DFT results

η-AuSn₄ in Ccce, orthorhombic, r2SCAN structure, axes c < a < b by LAK + Boltzmann transport with a constant mean free path (remark: the same calculation in r2SCAN missed its lab check) => apparent Hall density at T = 295 K based on the magnitude of the average R_H 6.71 ×10²² cm⁻³, μ_H(295 K) per nm of mean free path 0.610 cm2/V·s